amorphous mixed oxide of indium, gallium and zinc in the atomic proportions 1:1:4, O atom (bonded to 1 In and 3 Zn; 3.90 Å from the defect) at an O vacancy (charge +2; the missing O was bonded to 1 Ga and 3 Zn; nearest metals Zn at 2.2 Å, Zn at 2.4 Å, Ga at 2.4 Å, Zn at 2.6 Å and Ga at 3.1 Å) | HSE06 on r2SCAN geometries (remark: such values missed their lab check; a learned potential made the glass) | quadrupole coupling C_Q of ¹⁷O: -3.49 MHz
amorphous Al2O3 with 7.2 OH/nm², reaction [CH3S]* + Mo(CO)6 → [CH3S]Mo(CO)5* + CO at a full inhibitor layer of methanethiol (bound by MeSH + OH* → CH3S* + H2O; 4.5 per nm²), less one molecule per cell,, surface cell area 1.11 nm² | r2SCAN+rVV10 (remark: an unconfirmed saddle; one patch of a glass that a learned potential made; the slab has a lower form) | Bader charge of the reacting S atom at the transition state: -0.70 e | Bader charge of the reacting Mo atom at the transition state: 1.45 e | Bader charge of the reacting C atom at the transition state: 1.10 e